Computed values

Calculations on a Sn-for-Si substitution (Sn$_{\mathrm{Si}}$) (4-fold site) in Mo$_2$CoNiSi$_2$ (#160) (1/8 substitution) with DFT-r2SCAN yield a ΔE$_{sub}$ of 0.85 eV.

Calculations on Rh$_4$PdPt$_3$O$_8$ (#166) with DFT-r2SCAN yield a DOS within ~0.4 eV of E$_F$ of 0.154 states/eV per atom and an excess enthalpy over a mechanical mixture of R$\bar{3}$m RhPdO$_2$ and R$\bar{3}$m RhPtO$_2$ of 0.139 meV/atom.

With DFT-r2SCAN, we obtain for a W-for-Al substitution (W$_{\mathrm{Al}}$) (4-fold site) in brownmillerite-type Ca$_2$Al$_2$O$_5$ (1/8 substitution) a total magnetic moment per cell of 1 Bohr magnetons.

With DFT-r2SCAN, we obtain for a neutral Ir vacancy in TaIrSi (Pnma) (24-atom cell) a DOS within ~0.4 eV of E$_F$ of 0.361 states/eV per atom.

Calculations on a neutral W-on-Ni antisite in WMoRuNi (Pmmm) (32-atom cell, from the pure elements) with PET-OMat-S (machine-learned potential) yield an E$_f$ of 1.52 eV.

Calculations on Ag substituting for Ti in L12 TiIr3 (Pm-3m) (1 in 8) with MACE-MPA-0 (machine-learned potential) yield a ΔE$_{sub}$ of 4.85 eV.

Calculations on a neutral H interstitial (H$_{\mathrm{i}}$) in Rb$_2$Na$_2$ThO$_4$ (#12) (supercell size: 27 atoms, reference: pure elements) with MACE-MPA-0+D3(BJ) (machine-learned potential) yield an E$_f$ of -0.24 eV.

With PET-MAD-S 1.6 (machine-learned potential), we obtain for the (10$\bar{1}$0) surface of Hf$_4$In$_2$BN (#164) (8.6 Å thick film) a surface energy σ of 2.34 J m⁻².

With DFT-r2SCAN, we obtain for the (001) surface of Zr$_8$Au (#139) (8.4 Å thick film) a WF of 3.57 eV.

With mBEEF, we obtain for ZrNbCoSi2 (I-4m2) a DOS within ~0.4 eV of E$_F$ of 0.578 states/eV per atom, a spin polarization around the Fermi energy of -0.83 % and a maximum site-projected spin moment of 1.507 Bohr magnetons.

With DFT-r2SCAN, we obtain for the (100) surface of LaFeCN (#129) (5.4 Å thick film) a mean nearest-neighbor separation of 1.795 angstrom, a film thickness measured between the outermost atomic centers of 3.738 angstrom and a separation of the closest pair of atoms of 1.323 angstrom.

With B1WC, we obtain for ordered Mg$_{0.75}$Zn$_{0.25}$Se$_{0.25}$S$_{0.5}$Te$_{0.25}$ (#25) a calculated band gap E$_g$ of 2.22 eV.

With DFT-HSE06, we obtain for the (100) surface of Zn$_2$Ge$_3$O$_8$ (#12) (14.4 Å thick film) an E$_{vac}$ − E$_{VBM}$ of 7.35 eV.

With DFT-r2SCAN, we obtain for the (110) surface of MoPt$_2$Ag (#123) (5.9 Å thick film) a surface energy σ of 2.16 J m⁻².

Calculations on the (11-20) surface of Hf4GaAsN2 (P-6m2) (8.2 Å film) with DFT-HSE06 yield a DOS within ~0.2 eV of E$_F$ of 0.406 states/eV per atom.

Calculations on La6HfSc2 (Immm) with LDA (VWN) yield a DOS within ~0.4 eV of E$_F$ of 1.651 states/eV per atom.

Calculations on the (11$\bar{2}$0) surface of Ni$_3$Cu (#166) (6.2 Å thick film) with BEEF-vdW yield a WF of 4.73 eV.

Calculations on the (110) surface of ZrCd (#129) (4.3 Å thick film) with v2-sregTM yield a WF of 3.79 eV.

With DFT-r2SCAN, we obtain for the (001) surface of CdHgTe2 (Pnma) (6.0 Å film) an E$_{vac}$ − E$_{VBM}$ of 4.77 eV.

With DFT-HSE06, we obtain for a (001) film of Ta2W3 (about 8 Å thick ({100} on the underlying cubic axes), with Mo for the outermost W) a WF of 3.69 eV.

Calculations on Y$_3$In$_3$Se$_2$S$_4$ (#1) with PET-OMat-S (machine-learned potential) yield a maximum phonon frequency at Γ (simulation cell) of 251.3 1/cm, a polycrystalline Poisson's ratio ν (Hill average) of 0.232, a polycrystalline P-wave velocity of 2.796 km s⁻¹, a S-wave velocity of the polycrystalline material of 1.652 km s⁻¹ and a Debye temperature (elastic) of 179.9 K.

Calculations on a (100) slab of AuIn$_8$Bi$_2$ (film thickness ~8 Å, plane indexed on the ordered lattice, Ag replacing the outermost In atoms) with DFT-HSE06 (remark: doubtful) yield a DOS within ~0.2 eV of E$_F$ of 0.432 states/eV per atom.

Calculations on the (110) surface of BaCa$_4$Zn (#123) (10.8 Å thick film) with MGGAC (remark: doubtful) yield a DOS within ~0.2 eV of E$_F$ of 1.037 states/eV per atom.

Calculations on an O-for-F substitution (O$_{\mathrm{F}}$) in RbScHgF$_6$ (#149) (with 16.7% oxygen) with GW (G₀W₀@HSE06) yield a calculated largest gap near E$_F$ of 5.610 eV and a calculated electronic gap between occupied and empty levels of 5.610 eV.

Calculations on ordered Ba$_{0.5}$Sr$_{0.25}$Ca$_{0.25}$TiO$_3$ (#107) with r²SCAN+rVV10 (remark: doubtful) yield an electron effective mass of 0.63 mₑ.

Calculations on a (0001) slab of MnIr$_2$Al$_4$ (film thickness ~13 Å, plane indexed on the ordered lattice, Ga replacing the outermost Al atoms) with r²SCAN+SOC yield a total magnetic moment per atom of 0.46 Bohr magnetons per atom.

With mBEEF, we obtain for CaYAgS3 (P21/m) (remark: doubtful: it includes the strain energy of another functional's geometry) a ΔE$_f$ of -1.75 eV per atom.

Calculations on the (110) surface of Sn$_2$OFBr (#67) (10.3 Å thick film) with HISS yield a calculated band gap E$_g$ of 3.29 eV.

Calculations on ordered In$_{0.25}$Al$_{0.75}$As$_{0.5}$Sb$_{0.5}$ (#8) with N12 yield a S-wave velocity of the polycrystalline material of 2.618 km s⁻¹ and a Debye temperature (elastic) of 290.4 K.

With GAM, we obtain for ZrCuGe$_2$ (#129) a DOS within ~0.4 eV of E$_F$ of 0.344 states/eV per atom.

Calculations on the (110) surface of WMnFeAl (#216) (6.2 Å thick film) with DFT-PBEsol yield a surface energy σ of 3.05 J m⁻².

With r²SCAN+SOC, we obtain for Ta2NbMo9 (Immm) a DOS within ~0.4 eV of E$_F$ of 0.485 states/eV per atom.